We ran MVS on PtNi3O6 [R3] and found that its largest local spin magnetic moment μ_spin is 1.603 μB.

When NaIrF6 [R-3m] is calculated with mTASK, the largest local spin magnetic moment μ_spin is 1.419 μB.

When Ba2CrSbO6 [Fm-3m] (+1.5% biaxial strain in the (111) plane) is calculated with PBE0, the largest local spin magnetic moment μ_spin is 2.639 μB, the energy relative to the unstrained structure is 6.422 meV per atom and the mean biaxial stress (tension positive) is 5.163 GPa.

When tetragonal CsLiMnTe2 [I-4m2] is calculated with LDA+U+SOC (remark: not the ground state), the largest local spin magnetic moment μ_spin is 4.522 μB and the largest magnitude of the atomic orbital moment μ_L is 0.018 μB.